{"compound": "MgO", "system": "(F_{O} + Sc_{Mg}) complex, charge 0, spin 1, about Cs symmetry, nucleus: Mg with 5 O at 2.03 to 2.14 Å, 2.93 Å from the atom with the most spin, mean of 2 alike", "method": "HSE", "remark": "the ground state is unsure; the isotropic part lacks core polarization", "isotropic ²⁵Mg hyperfine coupling a [MHz]": -33.9, "axial ²⁵Mg hyperfine coupling b (A∥ = a + 2b) [MHz]": -1.50}